DFT results

monoclinic ordered Sn$_{0.25}$Si$_{0.125}$Ge$_{0.625}$ (space group Cm), biaxial ε$_{∥}$ = +2%, (001) plane / HSE06 / energy relative to the unstrained cell 9.266 meV/atom / mean in-plane stress, positive in tension 2.933 GPa